First-principles data

1. selenium trioxide [P-42_1c, no. 114], at 4 GPa: r²SCAN+D3(BJ) electron effective mass 0.55 m_e
2. AgCuBi2O4 [P-6m2, no. 187], using the Y2CuAgO4 cell parameters: GGA-PBEsol (remark: doubtful: the gap is so narrow that the bands may be inverted) electron effective mass 0.37 m_e
3. Cd3MgSeTe3 [P3m1, no. 156]: r²SCAN electron effective mass 0.14 m_e
4. ordered Cs0.5Na0.5Br [P4/nmm, no. 129]: PBEsol+D3(BJ) electron effective mass 0.33 m_e
5. C6H5I2N [P212121], +2% biaxial strain in the (010) plane, other dimensions held: rVV10 electron effective mass 1.68 m_e
6. MgAg2ZrSe4 [I-4]: HSE electron effective mass 0.78 m_e
7. CuK2C2O6 [Fdd2, no. 43], at 3 GPa: r²SCAN+D3(BJ) (remark: doubtful) electron effective mass 9.21 m_e
8. Mg2Pb2SSe3 [P4mm, no. 99], biaxial ε∥ = -1.5%, (110) plane: SG4 electron effective mass 0.22 m_e
9. C6H6N2O2S [P-1, no. 2]: r²SCAN+D3(BJ) electron effective mass 2.49 m_e
10. GeSi5 [P-3m1, no. 164], under uniaxial strain of +2% in the [0001] direction: r²SCAN electron effective mass 0.27 m_e
11. rhombohedral bismuth telluride, under uniaxial strain of +1.6% in the [0001] direction: rVV10 electron effective mass 0.09 m_e [experimental value: unstrained Bi2Te3 (tetradymite, R-3m): electron mass 0.58 m_e (density-of-states)]
12. carbon tetrafluoride phase II, at 2 GPa: GLLB-SC electron effective mass 0.75 m_e
13. CuNb2O6 [C2/m]: r²SCAN (remark: not the ground state) electron effective mass 2.76 m_e
14. Ni2PtPdZr4Si4 [Pm, no. 6]: TPSS electron effective mass 0.83 m_e
15. In4Sb2Se9 [Cm, no. 8]: r²SCAN+D3(BJ) (remark: doubtful: the gap is so narrow that the bands may be inverted) electron effective mass 0.18 m_e
16. ScIn3O6 [R-3, no. 148], [11-20], [0001] shear strain component = +5.4%: GGA-PBEsol electron effective mass 0.25 m_e